Cu2O in Pn-3m, (111) surface, 4.9 Å film
functional: hybrid DFT (HSE06)
computed E_gap: 2.05 eV
measured: bulk Cu2O (Pn-3m): band gap = 2.0 eV (bulk)